Computed values

Compound; Symmetry; Functional; Result
Na2Ca3BiO6 (sodium calcium bismuth oxide); C2/m, #12; r²SCAN; "EFG tensor eigenvalue V_zz for Na 0.28 ×10²¹ V/m²; EFG asymmetry parameter η at the Na site 0.09; absolute value of the nuclear quadrupole coupling constant of sodium 0.707 MHz; frequency of the uppermost Na NQR line 0.354 MHz; EFG tensor eigenvalue V_zz for Bi -6.74 ×10²¹ V/m²; EFG asymmetry parameter η at the Bi site 0.58"
NbPtGe (niobium platinum germanide); Pnma, #62; r²SCAN; density of states at the Fermi level with spin-orbit coupling 0.52 per eV per atom
V4ZnGaC2 (vanadium zinc gallium carbide); P-6m2, #187; r²SCAN; "shortest V–C bond length 1.99 Å; shortest V–Ga bond length 2.69 Å; shortest V–Zn bond length 2.73 Å"
NdBC; P2_12_12_1, #19; r²SCAN; DOS(E_F) 0.22 per eV per atom
Sr3Ag4Au2 intermetallic; C2/m, #12; r²SCAN; "Im ε_inter at ħω = 3 eV 5.5; Im ε_inter at ħω = 5 eV 4.0"
KTi2Br7; P21/m; r2SCAN+U+rVV10; "energy above the convex hull 6 meV per atom; crystal density 3.88 g cm⁻³"
SrLaZn3 intermetallic; Cmcm, #63; r²SCAN; "n(La 5d) per atom summed over filled states 2.6; occupied La 5d band centre relative to E_F -1.29 eV; n(La 4f) per atom summed over filled states 0.1; occupied La 4f band centre relative to E_F -0.81 eV; n(Zn 3d) per atom summed over filled states 10; occupied Zn 3d band centre relative to E_F -7.30 eV"
PbEr2Se4 (lead erbium selenide); Pnma, #62; r2SCAN+rVV10; "average net Bader charge per Pb atom 1.06 e; average net Bader charge per Er atom 1.90 e; average net Bader charge per Se atom -1.21 e"
Li5PS4F2; Amm2, #38; HSE06; "calculated smallest valence-to-conduction band separation at the same k-point 3.55 eV; calculated band-gap energy (incl. SOC) 3.32 eV"
LaCoRuGe2; I-4m2; r²SCAN; "lightness in the CIE L*a*b* color space 73; a* -4; yellowness (b*) 4; chroma in the CIE L*a*b* colour space 6"
Mo2Pd4Pt3 intermetallic; P-1, #2; r²SCAN; "EFG tensor eigenvalue V_zz for Mo -5.23 ×10²¹ V/m²; EFG asymmetry parameter η at the Mo site 0.62; absolute value of the nuclear quadrupole coupling constant of molybdenum 2.78 MHz; frequency of the uppermost Mo NQR line 0.784 MHz"
Ba2BiFeO5; Cmc21; r2SCAN+U shifted to the HSE06 gap; "n_a(589 nm) 2.21; b-axis refractive index at 589 nm 2.13; n_c(589 nm) 2.14"
ErCo4B (erbium cobalt boride); P6/mmm, #191; r²SCAN; "elastic stiffness C11 264 GPa; elastic stiffness C12 120 GPa; elastic stiffness C13 115 GPa; elastic stiffness C33 330 GPa; elastic stiffness C44 76.4 GPa"
Sr2SeO5; I4mm, #107; r²SCAN; "EFG tensor eigenvalue V_zz for Sr 2.35 ×10²¹ V/m²; EFG asymmetry parameter η at the Sr site 0.56; absolute value of the nuclear quadrupole coupling constant of strontium 17.3 MHz; frequency of the uppermost Sr NQR line 2.82 MHz; EFG tensor eigenvalue V_zz for Se -1.11 ×10²¹ V/m²; EFG asymmetry parameter η at the Se site 0.00"
CoNi2Sb6 (cobalt nickel antimonide); P-31m, #162; r²SCAN; "volume-normalized absorption cross section of a small nanosphere in water (400–700 nm) 7.9 μm²/μm³; volume-normalized absorption cross section of a small nanosphere in water (700–1350 nm) 1.9 μm²/μm³"
V4CrAl3; Pmmn; r²SCAN; mean atomic volume 14 Å^3/atom